TiTcBe4 in F-43m | r2SCAN | perceptual lightness L* 81 | a* 1 | b* value 1 | C* (CIELAB color) 1
hexagonal yttrium(III) hydroxide in P63/m | HSE06 | calculated bandgap energy 5.55 eV
Pd6GeSb in P4/mmm | r2SCAN | bandwidth of hyperbolic dispersion 0.00 eV | avg. Im ε_inter for λ from 800 to 2500 nm 29
SrPbI4 in P2/m | r²SCAN+rVV10 shifted to the HSE06 gap | long-wavelength index of refraction 2.16 | ε_inf 4.67 | n(589 nm) 2.28 | static electronic birefringence 0.048 | 589 nm birefringence 0.062 | constringence 13